DFT results

r2SCAN run on Nb4O5 (space group No. 137), (111) surface plane finished: surface energy per unit area = 1.9 J m⁻²